Computed values

Cu3O2 in I41/amd
functional: r²SCAN+U
remark: not an altermagnet
maximum spin polarization of the current over all directions: 0.00 %
largest altermagnetic band splitting: 0.00 eV
average altermagnetic (AM) splitting of opposite-spin bands: 0.000 eV

Sc<sub>2</sub>TcO<sub>5</sub> in C2/c
functional: r2SCAN meta-GGA
remark: not an altermagnet
maximum spin polarization of the current over all directions: 0.00 %
largest altermagnetic band splitting: 0.00 eV
average altermagnetic (AM) splitting of opposite-spin bands: 0.000 eV

Cu<sub>3</sub>(PO<sub>4</sub>)<sub>2</sub> in P2<sub>1</sub>/c
functional: r2SCAN meta-GGA
maximum spin polarization of the current over all directions: 0.00 %
largest altermagnetic band splitting: 0.00 eV
average altermagnetic (AM) splitting of opposite-spin bands: 0.000 eV
stabilization energy of the best altermagnetic state over the best non-altermagnetic state: -2.1 meV per magnetic atom

Ba(O2)Cl in P-4m2
functional: r2SCAN meta-GGA
remark: not an altermagnet
maximum spin polarization of the current over all directions: 0.00 %
largest altermagnetic band splitting: 0.00 eV
average altermagnetic (AM) splitting of opposite-spin bands: 0.000 eV

CuMgNi<sub>2</sub>O<sub>4</sub> in I4/mmm
functional: r²SCAN+U
remark: not an altermagnet
maximum spin polarization of the current over all directions: 0.00 %
largest altermagnetic band splitting: 0.00 eV
average altermagnetic (AM) splitting of opposite-spin bands: 0.000 eV

Mn<sub>2</sub>V<sub>2</sub>O<sub>7</sub> in Fdd2
functional: r²SCAN+U
remark: not an altermagnet, but too close in energy to one to be ranked
maximum spin polarization of the current over all directions: 0.00 %
largest altermagnetic band splitting: 0.00 eV
average altermagnetic (AM) splitting of opposite-spin bands: 0.000 eV

LuTiO<sub>3</sub> perovskite
functional: r²SCAN+U
remark: not an altermagnet
maximum spin polarization of the current over all directions: 0.00 %
largest altermagnetic band splitting: 0.00 eV
average altermagnetic (AM) splitting of opposite-spin bands: 0.000 eV

YbBO<sub>3</sub> in R-3c
functional: r2SCAN meta-GGA
remark: not an altermagnet, but too close in energy to one to be ranked
maximum spin polarization of the current over all directions: 0.00 %
largest altermagnetic band splitting: 0.00 eV
average altermagnetic (AM) splitting of opposite-spin bands: 0.000 eV